compound; case; method; remark; core-level Ru 3d5/2 binding energy (from the Fermi level, calibrated to one measured line) [eV]; core-level Ru 3d5/2 binding-energy shift (relative to the substrate's own line) [eV]
bare Ru(0001); "surface Ru atom (bonded to H and 9 Ru; level with the adsorbate-free surface's top heavy atom; one of 6 alike) beside the adsorbed product of the step SiH3* → SiH2* + H* (earlier: SiH4 dissociates at its bond to H), coverage 0.99 per nm²"; PBEsol ΔSCF on r2SCAN+rVV10 geometries; "its lab check passed, but had no case like this; the product may have lower forms"; 279.71; -0.28